DFT results

Q: What does r²SCAN give for a Ti vacancy in a stack of amorphous HfO2 between TiN(001) electrodes (4.2 Å inside the electrode from interface 1, at a site bonded to 6 N, 8.6×10¹³ per cm²) (remark: one site in one model)?
A: The minimum N–N separation across the vacancy is 3.07 Å.